rev-vdW-DF2 predicts that AlHMe2 adsorbed on TiN(111), with a full layer of NH in the places of the next N (molecular adsorbate, areal density 1.08 nm⁻²) (remark: an idealized termination; at best metastable, as a reacted form is lower in r2SCAN+rVV10) has a shortest Al-N bond length between adsorbate and surface of 2.03 Å.
HSE06-D3(BJ) on r2SCAN+rVV10 geometries predicts that a bilayer of α-In2Se3-type In2S3 (fourfold side down) sliding from AbBcA BcCaB to AbBcA CaAbC stacking (registry given bottom first, anions in caps) (remark: not checked against measurements; a layer's own planes slip at some shifts, so it may keep its form only by symmetry) has a change in the potential step ΔV = V(vacuum above) − V(vacuum below) of -10.6 mV and a switchable out-of-plane polarization P_2D (half the absolute change in dipole per area) of 0.047 pC/m.